First-principles data

Q: What does GFN1-xTB (tight binding) give for rhombohedral SnGe3 (tin germanide) (R3m) (-0.5% uniaxial strain along [11-20])?
A: The strain energy is 0.160 meV/atom and the tension-positive uniaxial stress is -0.347 GPa.

Task: estimate the PBE result for cubic NbC (niobium carbide) (F-43m).
Answer: mean density of states in a window of roughly ±0.2 eV centred on E_F 0.488 states/eV per atom and average v_F 5.417 10⁵ m/s

Task: estimate the MACE-MPA-0 (machine-learned potential) result for trigonal Ge1 Si1 W1 (P3212) (+0.75% uniaxial strain along [0001]).
Answer: lowest Γ-point phonon frequency excluding acoustic modes (imaginary reported as negative) 103.7 1/cm

Q: What does r2SCAN give for tetragonal B1 In1 P2 (P-4m2)?
A: The ΔE_f is -0.02 eV per atom.

Task: estimate the r2SCAN result for GaBiO2Te (I4mm) (remark: doubtful: it includes the strain energy of another functional's geometry).
Answer: ΔE_f -0.93 eV per atom

Q: What does PET-OMat-S (machine-learned potential) give for hexagonal ZrWB4 (zirconium tungsten boride) (P-6m2)?
A: The ΔE_f is -0.47 eV per atom.

Q: What does HSE06 give for trigonal ScCu2InO4 (scandium copper indium oxide) (P-3m1) (+1% biaxial strain in the (0001) plane)?
A: The calculated band gap is 2.12 eV.

Q: What does MACE-MPA-0+D3(BJ) (machine-learned potential) give for rhombohedral Mg1 O3 Si1 (R32)?
A: The lowest Γ-point phonon frequency excluding acoustic modes (imaginary reported as negative) is 213.1 1/cm.

Task: estimate the LDA result for MoGeSi (Cmcm) (+1% biaxial strain in the (010) plane) (remark: doubtful).
Answer: mean density of states in a window of roughly ±0.2 eV centred on E_F 0.147 states/eV per atom

Q: What does HSE06 give for tetragonal CaLa2Se4 (calcium lanthanum selenide) (I-42d)?
A: The calculated minimum vertical band gap is 2.661 eV.

Q: What does r2SCAN give for cubic Laves phase LaAl2?
A: The mean density of states in a window of roughly ±0.2 eV centred on E_F is 0.570 states/eV per atom.

Task: estimate the r2SCAN result for ScCdSi (P-6m2).
Answer: calculated band gap 0.00 eV